Computed values

| formula | case | theory | remark | harmonic frequency [1/cm] |
|---|---|---|---|---|
| hydroxylated (101) face of α-cristobalite SiO$_{2}$ with 4.9 OH nm⁻² present as single silanols | gain peak (mostly the O-H stretch of OH bonded to Ru and Si) in the infrared difference spectrum (after less before, reacting groups only, field normal to the surface, 20 cm-1 line width) of the step O-Ru(C5H5)* + HCOOH → O-Ru(O2CH)* + CpH (earlier: RuCp2 binds at O-H and loses Cp as CpH), 1.6 nm² cell | r2SCAN+rVV10 | such values missed their lab check in r2SCAN+rVV10; the product may have lower forms | 3770 |